First-principles data

compound  system  functional  remark  result
Ti3AlC(001)/a-HfO2/Ti3AlC(001) MIM structure  model's 2 Al atoms bonded to eight Ti and two Hf in the electrode in a stack  PBEsol on r²SCAN geometries  atoms' shifts narrowly missed their lab check; one small model of the interface; the stack's own moments are left out; the frozen core made Al's shifts 12% off in test molecules  mean initial-state Al 2p binding-energy shift (relative to the mean line inside the electrode) 0.00 eV; lowest initial-state Al 2p binding-energy shift (relative to the mean line inside the electrode) -0.06 eV; highest initial-state Al 2p binding-energy shift (relative to the mean line inside the electrode) 0.06 eV
amorphous Al2O3 on an amorphous SiO2 substrate  model's 22 Al atoms bonded to five O in the amorphous Al2O3 in a stack  PBEsol on HSE06 geometries  atoms' shifts narrowly missed their lab check; one small model of the interface; the frozen core made Al's shifts 12% off in test molecules  mean initial-state Al 2p binding-energy shift (relative to the mean line inside the amorphous Al2O3) 0.03 eV; lowest initial-state Al 2p binding-energy shift (relative to the mean line inside the amorphous Al2O3) -0.69 eV; highest initial-state Al 2p binding-energy shift (relative to the mean line inside the amorphous Al2O3) 0.58 eV